First-principles data

With PBE+D3(BJ), we obtain for a 2D form of ordered InSe₀.₅S₀.₅ [P3m1, no. 156] (3 layers thick) (remark: doubtful) an electron affinity χ of 5.04 eV.

Calculations on Al₆AsP₂Sb₃ [Pmm2, no. 25] with PET-OMat-S (machine-learned potential) yield a mean atomic volume of 25.6 Å3/atom.

Calculations on TaTiSi₂ [Cmmm, no. 65] with GGA-PBE yield a heat of formation of -0.37 eV/atom.

In experiments on bulk BN (cubic, F-43m), the band gap is 6.36 eV. Calculations on the (110) surface of BN [F-43m] (6.4 Å film) with HSE yield a calculated band gap of 3.65 eV.

Calculations on a Zn atom occupying an In lattice site (Zn(In)) (site 2 of 2) in Zr₃Ag₃In₂ [Pmm2, no. 25] (1 out of 8) with r²SCAN yield a DOS near E_F (about ±0.4 eV) of 0.770 states/eV per atom.

With r²SCAN+rVV10, we obtain for a 2D form of B₂O₃ [R-3c, no. 167] (4 layers thick) a harmonic mean of the directional hole effective masses of 1.230 m₀.

Calculations on a neutral O vacancy (V(O)) (next to 3 W) in WNbO₄ [P-6m2, no. 187] (24 atoms per supercell) with PBE+D3(BJ) yield a mean outward relaxation of the nearest neighbours around the defect of -0.014 Å and a maximum change in position of a host atom of 0.042 Å.

With HSE, we obtain for the (001) surface of TiGeO4 [P-421m] (17.6 Å film) an electron affinity χ of 3.59 eV.

With GGA-PBE, we obtain for SnOS [P213] a calculated E_g (direct) of 0.388 eV.

Calculations on a C atom occupying a N lattice site (C(N)) in Re₂N [P6₃/mmc, no. 194] (1 out of 8) with GGA-PBEsol yield a lattice parameter a of 2.836 Å, a lattice parameter c of 9.776 Å, a mean dopant-site bond length (CN = 6) of 2.148 Å and a change in cell volume per atom of 0.119 %.

With PW91, we obtain for wurtzite MgTe(11-20) surface [P6₃mc, no. 186] (11.4 Å thick film) an electron affinity χ of 3.17 eV.

As measured, bulk SiO2 (hexagonal, P3121) has a band gap of 8.9 eV (direct). Calculations on the (0001) facet of low quartz (SiO₂) (5.5 Å thick film) with HSE06@PBE yield a calculated band gap of 5.32 eV.

Calculations on NbSiAs(100) surface [P4/nmm, no. 129] (5.2 Å thick film) with GGA-PBEsol yield a workfunction of 4.60 eV.

With r²SCAN, we obtain for the (11-20) surface of Ga3PAsSb [P3m1] (8.0 Å film) an ionization potential (IP) of 5.11 eV.

With GGA-PBEsol, we obtain for WN(10-10) surface [P6₃mc, no. 186] (5.0 Å thick film) a mean nearest-neighbour (NN) spacing of 1.913 Å, a vertical distance between the film's topmost and bottommost nuclei of 3.446 Å and a min. internuclear distance of 1.913 Å.

Calculations on La substituting for Ba in KBa4Sb3O [Fmmm] (1 in 16) with GGA-PBE yield a lattice parameter a of 12.64 Å, a unit cell dimension b of 12.63 Å, a lattice parameter c of 16.50 Å, an average nearest-neighbor distance at the doped site of 2.162 Å and a change in cell volume per atom of -1.357 %.

With GGA-PBE, we obtain for the (110) surface of Ca3BN3 [P4/mmm] (10.1 Å film) a mean nearest-neighbour (NN) spacing of 1.895 Å, a vertical distance between the film's topmost and bottommost nuclei of 7.597 Å and a min. internuclear distance of 1.355 Å.

With revTPSS, we obtain for a neutral Y vacancy (V(Y)) in YAl₃O₆ [R3, no. 146] (40 atoms per supercell) a total spin moment m_s of the cell of 3 μB and a largest local magnetic moment (spin contribution) of 0.447 μB.

Experimentally, bulk SnS2 (CdI2 type, P-3m1) has a smallest direct gap of 2.88 eV (single crystal, forbidden direct transitions, optical absorption). With HSEsol, we obtain for a 2D form of 2H-SnS₂ [P-3m1, no. 164] (5 layers thick) a calculated E_g (direct) of 2.409 eV.

With LDA, we obtain for a 2D form of ordered GaSe₀.₇₅S₀.₂₅ [Cm, no. 8] (1-layer slab) an average electron effective mass of 0.18 m₀.

Calculations on ordered Cd₀.₄Zn₀.₆S [R3m, no. 160] with GGA-PBEsol yield a mean atomic volume of 21.3 Å3/atom.

Calculations on a Cu atom occupying a Fe lattice site (Cu(Fe)) in LiFeP [P4/nmm, no. 129] (1 out of 8) with GGA-PBEsol yield a DOS near E_F (about ±0.4 eV) of 0.419 states/eV per atom.

Calculations on an As atom occupying a Si lattice site (As(Si)) in Fe₃Si [Fm-3m, no. 225] (1 out of 8) with GGA-PBEsol yield a substitutional energy of 1.11 eV.

Calculations on an In atom occupying a Ge lattice site (In(Ge)) in LaAl₂Ge₂ [P-3m1, no. 164] (1 out of 12) with GGA-PBE yield a lattice parameter a of 4.353 Å, a lattice parameter c of 7.064 Å, a mean dopant-site bond length (CN = 4) of 2.704 Å and a change in cell volume per atom of 1.491 %.